* (11-20)-oriented ordered Zr0.5Ti1.5CS surface in P3m1, No. 156, 4.8-Å-thick slab: DFT-LDA work function 3.97 eV
* (0 1 0)-oriented MoCrAs2 surface in Pmc2_1, No. 26, 18.7-Å-thick slab: HSE06 hybrid DFT work function 3.16 eV
* (1 1 0)-oriented NiRuSc2 surface in P4/mmm, No. 123, 9.0-Å-thick slab: HSE06 hybrid DFT work function 3.91 eV
* Ti2VSn in P4/mmm, (110) surface, 9.3 Å film: HSE06 hybrid DFT work function 4.60 eV